Computed values

first transition state in the aqueous cleavage of the In-O bond of In(OH)2(H2O)-OGa(OH)2(H2O) (a cluster model of an oxide of In, Ga, Zn or Sn, such as IGZO or ITO) by HF, 3 further explicit waters, etchant at 1 mol/L, a path on which the metal first binds the new group; at this point: In-F forms and In-O breaks; ωB97M-V/SMD//B3LYP-D4; In-O WBO (bond to leaving group): 0.36; IAO partial charge of the central In: 1.59 e; IAO charge q(O) of the leaving atom: -0.85 e; Wiberg bond index (WBI) for the incipient In–F bond: 0.15
pyridine adsorbed on Si(111), with one H on each top Si atom, molecularly adsorbed at 0.87 per nm²; ωB97M-V//r²SCAN+rVV10 (remark: not checked against measurements); energy of adsorption, negative when adsorption is favorable: -0.39 eV
hydroxylated rutile SnO2(110), with 4.7 terminal OH and 4.7 bridging OH per nm², after replacing 7.0 OH per nm² by Cl, surface area of 1.29 nm² per cell; r²SCAN+rVV10 (remark: sensitive to the slab's thickness); HOMO level of the slab's upper half relative to vacuum: -7.03 eV; lowest empty level of the top half of the slab, measured from vacuum: -6.26 eV
clean tungsten (110) surface, reaction [C5H4N]* + Hf(NMe2)4 → NMe2* + [C5H4N]Hf(NMe2)3* (Hf(NMe2)4 = tetrakis(dimethylamido)hafnium) at a full inhibitor layer of pyridine (bound by pyridine → C5H4N* + ½ H2; 4.7 per nm²), at a gas pressure of 10 Pa, in a 1.48 nm² simulation cell; transition-state theory on rev-vdW-DF2//r²SCAN+rVV10 (remark: not checked against measurements; from a constrained structure, not a true saddle; with estimated vibrations); log10 of the rate constant from the adsorbed state in s⁻¹ at 250 °C: -34.7
Li interstitial in a-SrTiO3, net charge +1, Fermi energy at midgap, cell average over ground-state sites; HSE06 on r²SCAN geometries (remark: not checked against measurements; a learned potential made the glass); insertion energy relative to an isolated Li atom: -4.14 eV
NH3(ads) on Ru(0001) precovered with cyclopentadienyl (Cp) groups at 1.3 per nm², in-plane cell area 1.59 nm²; rev-vdW-DF2 (remark: this method missed its lab check on clean surfaces; the clean surface's cell may differ in width); coverage-induced change in adsorption energy from the clean surface (positive if weaker): 0.16 eV
polar Pca2₁ phase of ZrO2 with 3.12 cat.% Mg and compensating vacancies on 1.56% of O sites, (111) film biaxially strained by 0%, one Zr31MgO63 SQS, P reversal in 32 f.u., lowest path found, path unconstrained; DFT (r2SCAN) (remark: not checked against measurements; its saddle is one of uniform reversal); ferroelectric switching barrier: 29.3 meV per formula unit
polar orthorhombic (Pca21) ZrO2 with C on 6.25% of the cation sites, stress-free, one quasi-random Zr30C2O64 cell, uniform polarization reversal through the tetragonal structure; r²SCAN+rVV10 (remark: the tetragonal structure is distorted); transition-state cell volume normalised by the number of cation sites: 33.96 Å³; calculated Eg (at the transition state): 4.34 eV
isolated neutral Kr–Sb diatomic system, lowest-energy electronic solution found, vs. two non-interacting atoms; scalar-relativistic CCSD(T) (remark: not checked against measurements); energy relative to the separated atoms at R = 0.9 Å: 354.7 eV; energy relative to the separated atoms at R = 1 Å: 229.2 eV; energy relative to the separated atoms at R = 1.1 Å: 153.5 eV; energy relative to the separated atoms at R = 1.2 Å: 105.5 eV; energy relative to the separated atoms at R = 1.3 Å: 73.45 eV; energy relative to the separated atoms at R = 1.4 Å: 51.41 eV
reaction MgBr⁻(g) → Mg(g) + Br⁻(g); ωB97M-V//ωB97X-D3(BJ) (remark: not checked against measurements); ΔE_diss(0 K): 0.86 eV
polar orthorhombic (Pca21) Hf0.5Zr0.5O2 with Si on 3.12% of the cation sites, stress-free, one quasi-random Zr16Hf15SiO64 cell; hybrid DFT (HSE06); ⟨ε^S⟩, static relative permittivity: 23.0; low-frequency dielectric constant along [100], the long axis, at constant strain: 20.0; εb at fixed strain (static): 24.4; static dielectric constant along the polar c axis at fixed strain: 24.7
melt-quenched amorphous InGaZnO4 (quench rate 3 K/ps), O atom (bonded to 2 In and 1 Ga; 3.07 Å from the defect) at interstitial H (charge -1; as H on metal; nearest metals Ga at 1.7 Å, Zn at 1.9 Å, Ga at 2.4 Å, Ga at 2.6 Å and Ga at 3.2 Å); LAK on r²SCAN geometries (remark: such values missed their lab check; a learned potential made the glass; usually not the lowest form at this charge); ¹⁷O quadrupole coupling C_Q (eQV_zz/h): 4.98 MHz
free-standing (-111) slab of monoclinic (P21/c) Hf0.5Zr0.5O2 with 5 cation layers, alternating Hf and Zr planes, 3 NH3 adsorbed per 44 Å² cell on each surface; one-shot HSE06 on r²SCAN+rVV10 orbitals and geometries (remark: this method missed its lab check; sensitive to the arrangement of H; the k-mesh can miss a band edge); IP (bulk VBM, higher-vacuum-level side): 5.29 eV; ionisation energy from the bulk band edge (face with the lower vacuum level): 5.27 eV
CHOH(ads) → CH(ads) + OH(ads) on Mo(321); harmonic transition-state theory on RPBE//rev-vdW-DF2; log10 of the forward rate coefficient in s⁻¹ at 200 °C: 12.5; log10 of the forward rate coefficient in s⁻¹ at 300 °C: 12.7; log10 of the forward rate coefficient in s⁻¹ at 400 °C: 12.8; lg(k_rev/s⁻¹) at 300 °C, site-normalised, unit coverages: -8.7
monoclinic hafnia in P2_1/c, carbon substituting for oxygen, O site, CN = 3 (Hf), d_avg = 2.08 Å, M = 0 μB (q = +2), 1 μB (q = +1), metastable at q = +2; DFT (r2SCAN) (remark: one charge is never the lowest (negative U); the spin is unsure; a lower electronic state was found; the host also self-traps holes; such energies were too low in their lab check); Eem for hole capture at q = +1 (vertical, if radiative): 0.75 eV; vertical photoionisation energy for hole release from charge state +2: 3.08 eV
Al/Co-terminated CoAl(110) with adsorbed CH3CCHCCH2; RPBE//rev-vdW-DF2 (remark: the same calculation in rev-vdW-DF2 missed its lab check); formation energy relative to CH4(g) and H2(g): 6.19 eV
reaction Ir(cyclo[CCH2CH2CHCHCH2CH2CH])(EtCp)* → Ir(EtCp)* + cyclo[CCH2CH2CHCHCH2CH2CH]* on Si-terminated IrSi(011) (axes b < a < c); rev-vdW-DF2 (remark: this method missed its lab check; the path may rise further; the barrier may be far too high, as the path may not begin at the reactant's lowest pose; only an estimate, as no saddle converged); reaction barrier measured from the adsorbed reactant: 1.62 eV
clean CoSi2(111) with the surface stacking sequence Si/Co/Si, C atom (in C2H6N; bonded to 3 H and N; one of 2 alike) of reacted Ta(NMe2)5 (split into C8H24N4Ta (on Co and Si) and C2H6N (on Si)), 0.91 nm⁻² coverage; RPBE ΔSCF on r²SCAN+rVV10 geometries (remark: its lab check passed, but had no case like this; other products may be lower); Fermi-referenced C 1s XPS binding energy calibrated to a single measured peak: 285.24 eV
the reaction SiI2* → SiI* + I* on Si-terminated C49-TiSi2(021) (axes a < c < b); rev-vdW-DF2 (remark: this method missed its lab check; an adsorbate has partly split; the saddle has no imaginary mode on a rigid slab); reaction barrier measured from the adsorbed reactant: 0.00 eV
La-substituted wurtzite GaN (33.3% cation-site substitution), (0001) film, in-plane biaxial strain -3%, a single quasi-random Ga32La16N48 configuration; DFT (r2SCAN) (remark: not checked against measurements); longitudinal acoustic velocity along c (open circuit): 5.62 km s⁻¹
CF3CO(ads) → CF3(ads) + CO(ads) on Rh(111); rev-vdW-DF2 (remark: not checked against measurements); reaction energy at infinite separation of the adsorbed species: -0.88 eV
Si dangling bond (backed by two Si and one O) near the interface of SiO2 on Si(001) (model 3), 0.7 Å into the Si from interface 2, total charge +1, reaction: Si-H → bare Si + H in a nearby bond; DFT (r2SCAN) (remark: one path at one site in one model; only H's modes are counted; the same calculation in HSE06 missed its lab check); change in forward barrier height due to zero-point energy, for hydrogen: -0.075 eV; zero-point energy of the transition state minus that of the reactant state, with deuterium: -0.053 eV; ZPE(transition state) − ZPE(final state) for hydrogen: -0.045 eV; ΔE_ZPE,rev (D): -0.032 eV; ZPE correction to the reaction energy (H): -0.030 eV; change in reaction energy due to zero-point energy, deuterated: -0.021 eV
gas-phase dissociation GaMe(OH)2⁺ → Ga(OH)2 + CH3⁺; ωB97M-V//ωB97X-D3(BJ) (remark: not checked against measurements); ΔE_diss(0 K): 2.97 eV
gas-phase dissociative electron attachment e⁻ + Si(NMe2)(OMe)3 → Si(NMe2)(OMe)2 + OCH3⁻; PBE0-D3(BJ)//ωB97X-D3(BJ) (remark: not checked against measurements); reaction threshold energy from thermochemistry at 0 K: 3.57 eV